Computed values

crystal & symmetry & case & measured & method & calculated electronic band gap [eV] \\
\hline
Sr2PdLiAs2 & P-6m2 & +0.5% uniaxial strain along [010] & - & r2SCAN & 0.00 \\
intermetallic Rh$_2$NiCuAl$_4$ & Amm2 & external pressure of 20 GPa & - & LDA & 0.00 \\
In$_6$AsSb$_5$ & Pmm2 & in the unit cell of Ga$_6$AsSb$_5$ & - & LDA & 0.45 \\
CdZn$_5$SSe$_5$ & P3m1 & - & - & PBEsol & 1.20 \\
Y$_4$Po$_3$Te & Pm$\bar{3}$m & - & - & HSE06 & 0.00 \\
InAlPAs & P3m1 & - & - & r2SCAN & 1.70 \\
SnSeTe & C2/m & in the unit cell of PtSeTe & - & HSE06 & 0.00 \\
calcium magnesium telluride Ca$_2$MgTe$_3$ & Immm & - & - & RS-DDH & 2.42 \\
La$_4$AsP$_2$Se & P2/m & - & - & AM05 & 0.00 \\
intermetallic CoAgAl$_2$ & Fm$\bar{3}$m & external pressure of 5 GPa & - & r2SCAN & 0.00 \\
Ca₆STeSe₄ & C2/m, no. 12 & - & - & HSE06 & 2.84 \\
beta-Ge3N4 & P63/m & +1% biaxial strain in the (11-20) plane & - & HSE06 & 3.71 \\
Ba2HfSe4 & I4/mmm & - & - & HSE06 & 1.16 \\
W$_5$Se$_8$Te$_2$ & P3m1 & - & - & HSE12 & 0.00 \\
tetragonal TiIr & - & under uniaxial strain of -2.4% in the [001] direction & unstrained TiIr (phase not stated): band gap 0 eV (a metal, no gap) & WC & 0.00 \\
SiO$_2$ & Fd$\bar{3}$m & - & SiO2 (amorphous, fused silica): band gap 9.0 eV (298 K) & HSE06 & 7.19 \\
Hf$_3$S$_2$Se$_2$Te$_2$ & P3m1 & - & - & v2-sregTM & 0.00 \\
La$_2$AgAs$_2$O & C2/m & [001] axis strained by +1.6%, remaining dimensions unchanged & - & HSE06 & 0.47 \\
SnGe$_2$SiO$_8$ & Cmmm & under uniaxial strain of +0.8% in the [010] direction & - & mBJ & 3.58 \\
zirconium molybdenum tungsten oxide ZrMoWO$_8$ & Cm & - & - & revTPSS & 2.87 \\
Ca2GeSe4 & P21/m & - & - & HSE06 & 2.15 \\
silver mercury indium sulfide AgHg$_2$InS$_4$ & Cm & - & - & r2SCAN0 & 1.49 \\
C$_9$H$_9$ClO$_3$ & P2$_1$ & external pressure of 2 GPa & - & HSE06+D3(BJ) & 4.16 \\
SiSeS & Pbcm & Pbcm configuration, 67% heteroatomic pairs & - & GLLB-SC & 4.27 \\